DFT results

| Formula | Space group | Functional | DOS near EF (about ±0.4 eV) [states/eV per atom] |
|---|---|---|---|
| orthorhombic Ti2MoNi | Cmmm, orthorhombic | LDA | 0.899 |